{"compound": "4H-SiC", "system": "arsenic-hydrogen pair (As_Si–H_i), cubic-like Si lattice site (k), N↑ − N↓ = 1 at charge +1 and 0 at charge 0 (moments in μB), local-minimum but not lowest-energy structure at charge +1", "method": "DD-r2SCAN", "remark": "one charge is never the lowest (negative U); such values missed their lab check", "emission width at 0 K (electron capture at charge +1) [eV]": 0.53}